DFT results

With transition-state theory on r2SCAN+rVV10, we obtain for a single Cr adatom on clean TiN(100) (remark: this method missed its lab check on barriers; the program warned about an electronic state) a hopping rate per path in the easiest direction at 25 °C of 7.1e+07 s⁻¹, a hopping rate per path in the easiest direction at 100 °C of 5.9e+08 s⁻¹, a hopping rate per path in the easiest direction at 250 °C of 6.7e+09 s⁻¹ and a hopping rate per path in the easiest direction at 400 °C of 2.5e+10 s⁻¹.
With rev-vdW-DF2, we obtain for the band of the free N-H stretch of hydrogen-bonded NH2 bonded to Al (one mode per cell) at the reacting site after the step N-H* + HfCl4 → N-HfCl3* + HCl on (NH2 + H)/AlN(10-10) at full coverage (one NH2 atop each surface Al, one H atop each surface N) (supercell cross-section 0.9 nm²) (remark: the product may have lower forms) a harmonic frequency ω of 3463 cm⁻¹.
With PBE0-D3(BJ)//ωB97X-D3(BJ), we obtain for the gas-phase reaction Ti(N(CH3)2)4 + SiH(NH2)3 → TiH(N(CH3)2)3 + Si(NH2)3(N(CH3)2) (second reactant: a molecular model of a hydride on nitride; surface modeled: silicon nitride) (remark: not checked against measurements) a ΔH‡(298 K) relative to separated reactants on the singlet surface of 50.2 kJ mol⁻¹.
With ωB97X-D3(BJ), we obtain for gaseous RuHCl⁻ (quartet, anion of: chlorohydridoruthenium) a harmonic vibrational frequency of mode 1 of 4 (ascending order) of 223 cm⁻¹, a harmonic vibrational frequency of mode 2 of 4 (ascending order) of 227 cm⁻¹, a harmonic vibrational frequency of mode 3 of 4 (ascending order) of 296 cm⁻¹ and a harmonic vibrational frequency of mode 4 of 4 (ascending order) of 1639 cm⁻¹.
With PBE0-D3(BJ)//ωB97X-D3(BJ), we obtain for the gas-phase dissociative electron attachment e⁻ + H2 → H⁻ + H (parent molecule: hydrogen) (remark: not checked against measurements) a thermochemical threshold at 0 K of 3.66 eV.
With GGA-PBEsol, we obtain for the vacancy-mediated jump of one Ag solute atom into an adjacent vacant Ru site in Ru (P6_3/mmc, no. 194) (2.64 Å hop along (0.33, 0.67, 0.5) in fractional coordinates) (remark: not checked against measurements) an energy barrier E_b of 1.48 eV.
With PBE0-D3(BJ)//ωB97X-D3(BJ), we obtain for the gas-phase DEA channel Fe(CO) + e⁻ → Fe⁻ + CO (remark: not checked against measurements; a ground state's spin is unsure; the neutral has a lower form) a thermochemical threshold at 0 K of 0.32 eV.
With transition-state theory on optB88-vdW//r2SCAN+rVV10, we obtain for the reaction O-H* + MoF6 → O-MoF5* + HF at a full inhibitor layer of ethanol (bound by EtOH + OH* → C2H5O* + H2O; 3.4 per nm²) on a-SiO2 (4.1 OH/nm²) (supercell area 1.45 nm², p_gas = 10 Pa) (remark: not checked against measurements; one patch of a glass that a learned potential made; the slab has a lower form; with estimated vibrations) a log10[k(400 °C)/s⁻¹] for the adsorbed precursor state reacting of -0.3.
Calculations on the third transition state in the aqueous cleavage of the Ge-N bond of Ge(OH)3-NH2 (a cluster model of the oxidised surface of a nitride of Ge) by H2O2 (keeping its O-O bond) (3 further explicit waters, etchant at 1 mol/L, associative path; at this point: 3 H transfers) with B3LYP-D4/C-PCM yield a distance between the central Ge and the leaving N of 2.065 Å and an imaginary frequency magnitude of 674 cm⁻¹.
With r2SCAN-D4//PBE0-D3(BJ), we obtain for the gas-phase reaction SiH3(NEt2) + H2O → SiH2(NEt2)(OH) + H2 (remark: not checked against measurements; the barrier from the reactants' complex may be much higher) an enthalpy of activation, ΔH‡, at T = 298 K for a single step, with separated reactants as the zero of enthalpy of 107.8 kJ mol⁻¹.
Calculations on wurtzite AlN with 25% Zn and 12.5% Ta on the cation sublattice (fully relaxed, one Al30Zn12Ta6N48 SQS, lowest unconstrained polarization switching pathway found for 48 f.u.) with HSE06 on r2SCAN+rVV10 geometries yield a calculated electronic band gap (at the transition state) of 2.52 eV.
Calculations on an ordered monolayer of the carboxylic acid C19H38O2 (R-COOH → RCOO* + ½ H2, R = octadecyl) on adsorbate-free Mo(110) surface (4.77 molecules per square nanometre, with 1 in the computational cell) with optB88-vdW on rev-vdW-DF2 geometries (remark: not checked against measurements; noisy by about 0.05 eV) yield a work function of the bare surface of 4.85 eV.
Calculations on the surface step CH3CH(CH3)NC(CH3)N* + O* → CH3C(CH3)NC(CH3)N* + OH* on the (111) face of copper with optB88-vdW//rev-vdW-DF2 (remark: not checked against measurements) yield a ΔE_rxn (species adsorbed separately) of -0.12 eV.
Calculations on a surface Ni atom (bonded to H and 4 Si; 0.1 Å above the adsorbate-free surface's top heavy atom; one of 2 alike) beside reacted SiH(NMe2)3 (split into C6H18N3Si (on Si) and H (on Ni)) on clean NiSi(010) (Pnma setting, b the shortest axis) (adsorption density 0.89 nm⁻²) with RPBE ΔSCF on r2SCAN+rVV10 geometries (remark: its lab check passed, but had no case like this; the thin slab distorts; the surface is metastable, as it has a lower form; other products may be lower) yield a XPS chemical shift of Ni 2p3/2 from the substrate component of -0.62 eV.
With scalar-relativistic MP2, we obtain for the Hf + Pt system (two neutral atoms in free space) (energy: CM frame, scattering: classical, potential: repulsive part, state: lowest found) (remark: not checked against measurements; far from CCSD(T), as second order isn't enough) a momentum-transfer cross section at 100 eV of 5.12 Å² and a momentum-transfer cross section at 300 eV of 3.52 Å².
Calculations on the gas-phase dissociation GaMe2(CH2SiMe3)⁺ → GaMe2⁺ + CH2SiMe3 with ωB97M-V//ωB97X-D3(BJ) (remark: not checked against measurements) yield an energy of dissociation at 0 K of 1.05 eV.
Calculations on the reaction Si-H* + SiMe3(NMe2) → Si-SiMe3* + HNMe2 (ligand exchange on a hydrogen-ended surface) on Si(110):H with one H bonded to each outermost Si (periodic surface cell, 1.25 nm²) with HSE06-D3(BJ)//r2SCAN+rVV10 (remark: not checked against measurements) yield a reactant adsorption energy (negative if bound) of -0.51 eV, a reaction energy from separated reactants to separated products of 0.13 eV, an energy of the adsorbed products relative to the separated reactants, before desorption of -0.22 eV and a ΔE_des of the gaseous product of 0.35 eV.
Calculations on the removal of one surface atom as ZnF2(g) on initially clean a-InGaZnO4 after O → 2 F exchange at 0.9 O sites per nm² (1.16 nm^2 surface supercell) with rev-vdW-DF2//r2SCAN+rVV10 (remark: not checked against measurements; an upper bound; one patch of a glass that a learned potential made) yield an energy cost of removal at the easiest site found, with any ligands abstracted from the surface of 4.16 eV.
With HSE06 on r2SCAN geometries, we obtain for the (0001) intrinsic stacking fault with ...ABABCACA... stacking in Ge (P6_3/mmc, no. 194) (repeat distance 53 Å) (remark: a shift away from the gap comes only from the repetition) a calculated bandgap narrowing of -0.026 eV, a valence band maximum relative to that of the perfect crystal of -0.017 eV and a conduction-band-edge shift with respect to the defect-free crystal, ΔE_CBM of 0.008 eV.
With r²SCAN, we obtain for an O atom (bonded to 1 In and 3 Zn; 3.30 Å from the defect) at an O vacancy (charge 0; the missing O was bonded to 2 In and 3 Zn; nearest metals Zn at 2.0 Å, In at 2.0 Å, Zn at 2.1 Å, In at 2.2 Å and Zn at 2.5 Å) in amorphous InZnO_x (In/Zn = 1/2) (remark: not checked against measurements; a learned potential made the glass; it may ionize in a larger cell; with the core hole its sign may differ) a ΔE_B(O 1s, initial state) with respect to the pristine-film O average of 0.05 eV and an O 1s binding energy shift in the initial-state approximation, relative to the same atom without the defect of -0.21 eV.
Calculations on the Σ3 (111) symmetric tilt grain boundary about the [1-10] axis in CsCl-type RuAl, with an interstitial N (3.24 solutes per nm² of boundary) with r2SCAN + Landauer transport (remark: this method missed its lab check on pure metals' clean boundaries; the solute hardly binds there; the solute's site lies off the boundary plane; the functionals differ widely on the added resistance; may not be converged) yield a change in specific resistance relative to the clean grain boundary of -0.13 fΩ m², an area-specific resistance of 1.37 fΩ m², a mean probability of electron backscattering at the interface of 65.5 % and a specific Landauer conductance (per unit area) of 0.4784 ×10¹⁵ S/m².
With GGA-PBEsol, we obtain for the band of the O-H stretch of OH bonded to two Hf (one mode per cell) at the reacting site after the step OH* + CF3COOH → O2CCF3* + H2O on hydroxylated monoclinic HfO2(-111), with 2.3 terminal OH and 2.3 bridging OH per nm² (1.3 nm² cell) (remark: not checked against measurements; the product may have lower forms) an integrated IR absorption intensity per cell, polarised along the surface normal of 21 km/mol.
With rev-vdW-DF2, we obtain for the reaction SiI2CH3* → SiICH3* + I* on Si-terminated tetragonal WSi2(112) (remark: not checked against measurements) a ΔE_rxn (species adsorbed separately) of -0.48 eV.
With r2SCAN + transition-state theory with r2SCAN vibrations, we obtain for Al3 Pt2 (P-3m1, no. 164) (0.2 at.% Al-rich) (remark: this method missed its lab check on diffusion in compounds; a lower path may exist) an activation energy for net-transport (non-tracer) diffusion of Pt along the c axis at 300 °C of 3.60 eV, a base-10 logarithm of the net-transport diffusion coefficient of platinum along [001], as distinct from its tracer value, in cm²/s at 100 °C of -50.2, a base-10 logarithm of the net-transport diffusion coefficient of platinum along [001], as distinct from its tracer value, in cm²/s at 300 °C of -33.3, a base-10 logarithm of the net-transport diffusion coefficient of platinum along [001], as distinct from its tracer value, in cm²/s at 400 °C of -28.6, a pre-exponential factor of the net-transport (non-tracer) diffusion coefficient of Pt along the c axis of 0.02 cm²/s and an activation volume for net-transport (non-tracer) diffusion of Pt along the c axis of 1.15 atomic volumes.